According to TASK on r²SCAN geometries, C-substituted BP (F-43m, P-site dopant fraction 6.25%, dopant concentration 2.7×10²¹ cm⁻³) (without spin-orbit coupling, periodic arrangement of neutral dopant atoms, undoped bulk r2SCAN cell dimensions) (remark: not checked against measurements) has a hole–dopant coupling strength (RMS matrix element × cell volume, Δk = 0.98 Å⁻¹, 0.48 eV from the VBM) of 2 eV Å³.
At the r²SCAN level, Na-substituted ZnTe (F-43m, Zn-site dopant fraction 6.25%, dopant concentration 1.1×10²¹ cm⁻³) (without spin-orbit coupling, r2SCAN+rVV10 cell size and shape kept as before doping, periodically spaced neutral dopants) (remark: not checked against measurements) shows a hole–dopant coupling strength (RMS matrix element × cell volume, Δk = 0.73 Å⁻¹, 0.23 eV from the VBM) of 65 eV Å³.
According to HSE06 on r²SCAN+rVV10 geometries, Cd_In-substituted γ-InSe (R3m) at an Cd fraction of 3.12% on the In site, 5.3×10²⁰ cm⁻³ (bulk, neutral dopants in a periodic supercell, site with 3 Se and 1 In neighbors below the layer midplane (along z), pristine r2SCAN+rVV10 lattice constants, 3m site symmetry, SOC neglected) (remark: not checked against measurements; another form is close in energy, and other methods may prefer it) has a hole–dopant coupling strength (RMS matrix element × cell volume, Δk = 0.52 Å⁻¹, 0.36 eV from the VBM) of 140 eV Å³.